Computed values

Task: estimate the harmonic transition-state theory on optB88-vdW//rev-vdW-DF2 result for the reaction Mo(OH)* → Mo* + OH* on Mo/N-terminated β-Mo2N(001) (remark: the same calculation in rev-vdW-DF2 missed its lab check on barriers).
Answer: log10 of the forward rate constant in s⁻¹ at 200 °C 2.2, log10 of the forward rate constant in s⁻¹ at 300 °C 3.9, log10 of the forward rate constant in s⁻¹ at 400 °C 5.0 and common logarithm of the rate constant of the back reaction in s⁻¹ per site, at 300 °C and unit coverages 11.0

Q: What does ωB97X-D3(BJ) give for gaseous Ta(SiMe3)F4⁻ (doublet, anion of: tetrafluoro(trimethylsilyl)tantalum)?
A: The lowest Hirshfeld spin population on a single F atom is 0.03 and the maximum Hirshfeld spin population on a single F atom is 0.05.

Task: estimate the HSE06-D3(BJ)//r2SCAN+rVV10 result for the reaction SiMe3Cl → SiMe3* + Cl* (SiMe3Cl = chlorotrimethylsilane) on amorphous HfO$_{2}$ with 6.7 OH/nm² (lateral cell area: 1.19 nm²) (remark: r2SCAN+rVV10 missed its lab check on barriers; a lower path may exist; one patch of a glass that a learned potential made).
Answer: activation energy from the adsorbed state 1.01 eV and saddle-point energy relative to the isolated reactants -0.02 eV

Task: estimate the r²SCAN result for a Zn atom (bonded to 4 O at 1.86 to 2.46 Å) in non-crystalline In–Ga–Zn oxide with [In]:[Ga]:[Zn] = 1:3:6 (no defects, quench #4) (remark: such values missed their lab check; a learned potential made the glass).
Answer: ⁶⁷Zn quadrupolar coupling constant C_Q -38.6 MHz and quadrupolar asymmetry 0.70

Q: What does r2SCAN+rVV10//rev-vdW-DF2 give for the reaction Mo((CH3)3CN)2(CH3NCH2)(N(CH3)2)* → Mo((CH3)3CN)2(N(CH3)2)* + CH3NCH2* on Si-terminated Mo3Si(110) (remark: this method puts whole depositions too far uphill)?
A: The energy of reaction with all species adsorbed separately is -0.80 eV.

Q: What does r2SCAN+rVV10 give for In/V co-substituted anatase TiO$_{2}$ with 1 In and 1 V on the Ti sublattice per 8 f.u. (lowest arrangement found, stress-free, space group Cmm2, the ideal anatase cell's axes a ≤ b) (remark: not checked against measurements; the cell is polar, so this may be a frozen ferroelectric's response; includes local shifts around the defects)?
A: The ionic polarization calculated from formal charges is 8.8 μC/cm2.

Task: estimate the B3LYP-D4/C-PCM result for the second intermediate in the aqueous cleavage of the Si-N bond of Si(NH2)2F-NHSiH3 (a cluster model of silicon nitride) by water (helped by ethylenediamine) (3 further explicit waters, etchant at 1 mol/L, associative path; at this point: adduct).
Answer: Si-N bond distance (bond to the leaving group) 1.761 Å, length of the new Si-O bond 1.774 Å and ∠(new bond, bond to LG) 93 deg

Task: estimate the r²SCAN result for an O atom (bonded to 3 In and 1 Ga; 3.33 Å from the defect) at interstitial H (charge +1; as a hydroxyl; nearest metals Ga at 2.5 Å, Ga at 2.5 Å, In at 2.7 Å, In at 2.7 Å and In at 3.0 Å) in amorphous InGaZnO4 (cooled at 3 K/ps) (remark: such values missed their lab check; a learned potential made the glass).
Answer: nuclear quadrupole coupling constant C_Q of ¹⁷O 1.22 MHz and quadrupolar asymmetry 0.71

Task: estimate the r2SCAN+rVV10 result for one Cr atom on free-standing pristine monolayer 1H-MoSe2 (where it lands, in a periodic sheet of 81 atoms).
Answer: E$_{HOMO}$ − E$_{vac}$ (atom side) -4.25 eV and absolute LUMO level on the vacuum scale, atom side -3.93 eV

Q: What does TASK give for a-HfO$_{2}$/a-InGaZnO$_{4}$ interface with a nearby oxygen vacancy (2.7 Å from interface 1 in a-InGaZnO$_{4}$, coordinated by 1 Ga, 1 In and 1 Zn) (remark: one site in one model; a metastable level in HSE06; the glass itself may hold the carrier; the same calculation in HSE06 missed its lab check)?
A: The ε(+1/0) − E$_{VBM}$, a-InGaZnO$_{4}$ is 1.57 eV.

Q: What does HSE give for a hydrogen–oxygen defect pair ($\mathrm{H_{i}}$–$\mathrm{O_{i}}$) in 4H-SiC in P6$_{3}$mc, #186 (energetically preferred configuration in each charge state) (remark: not checked against measurements)?
A: The defect relaxation volume in charge state +1 at E$_{F}$ = E$_{VBM}$ is 11.2 Å³, the relaxation volume in charge state +1 with the Fermi level at the conduction band minimum is 11.6 Å³, the slope of defect formation energy vs. (001) biaxial tensile strain, charge state +1, Fermi level at VBM is -360 meV/%, the strain sensitivity of the defect formation energy under [100] uniaxial tensile stress, signed minimum over orientations (q = +1, Fermi level at VBM) is -186 meV/% and the maximum strain derivative of the defect formation energy over orientations, uniaxial tension along [100], charge state +1, Fermi level at the VBM is -56 meV/%.

Q: What does ωB97M-V//ωB97X-D3(BJ) give for the gas-phase dissociation SiCl(NH2)2⁺ → SiCl(NH2)⁺ + NH2 (remark: not checked against measurements)?
A: The energy change on dissociation at 0 K is 5.33 eV.